With r2SCAN, without spin-orbit coupling, at 300 K, we obtain for PbHg3CdZn4Sn3O16 [P1] an electron density-of-states effective mass of 0.16 mₑ and a m*_DOS,h of 10.45 mₑ.